Computed values

| Crystal | Space group | Case | Theory | Remark | Result |
|---|---|---|---|---|---|
| YHfAg6 | P4mm | (110) surface | r2SCAN meta-GGA | - | workfunction 4.0 eV |
| intermetallic TaWCoSn | I4/mmm, tetragonal | - | r2SCAN meta-GGA | - | shear modulus of elasticity 80 GPa; Young modulus 205 GPa |
| half-Heusler TiIrSb | - | - | r2SCAN+rVV10 | - | shear modulus of elasticity 72 GPa; Young modulus 190 GPa |
| BeCdSn₂P₄ (beryllium cadmium tin phosphide) | I4̄, tetragonal | - | r2SCAN meta-GGA | - | volumetric mass density 4.44 g cm⁻³; ΔE vs. competing phases 28 meV atom⁻¹; E_coh per atom 3.33 eV per atom |
| Mg2PdO4 | P4122 | (110) surface, another cut | r2SCAN+rVV10 | may be polar | surface energy σ 2.0 J m-2 |
| LaInN2 | Pna21 | - | HSEsol | - | calculated Eg 2.3 eV |
| CaCdHf₂O₆ (calcium cadmium hafnium oxide) | R3̄, rhombohedral | - | HSE06 hybrid DFT | - | calculated Eg 5.2 eV |
| Cs₂GeCl₄ | Fmm2, orthorhombic | - | r2SCAN+rVV10 | - | total magnetic moment per atom 0.0 Bohr magnetons per atom |
| Ti₃Os₅Ge₂ (titanium osmium germanide) | P4/mbm, tetragonal | spin-unpolarized | r2SCAN meta-GGA | - | formation energy -0.2 eV per atom |
| cesium metazirconate | Cmcm, orthorhombic | - | HSE06 hybrid DFT | - | calculated smallest direct gap 5.40 eV; calculated band gap including spin-orbit coupling 5.39 eV |
| ordered W₀.₈₇₅Mo₀.₁₂₅ | Im3̄m, cubic | - | r2SCAN meta-GGA | - | K0 314 GPa |
| Ti₃TaC₄ (titanium tantalum carbide) | Pm3̄m, cubic | - | r2SCAN meta-GGA | - | formation energy -1.0 eV per atom |
| Cs₃Al₂H₃F₆ | R3̄c, rhombohedral | - | r2SCAN+rVV10 | - | mean atomic volume 17 Å3/atom |
| AlSi₂B₄O₅N₄(OH) | P1̄, triclinic | - | r2SCAN meta-GGA | - | formation energy -2.2 eV per atom |
| BiSb₂As | R3m, rhombohedral | - | r2SCAN+D4 | - | K0 39 GPa |
| Mg₃NiSbTe₂(101̄7) | R3m, rhombohedral | - | r2SCAN meta-GGA | on the Mg side of (10−17), nearest to Ni | H₂ dissociation barrier starting from the gas-phase molecule at the r2SCAN level 0 eV |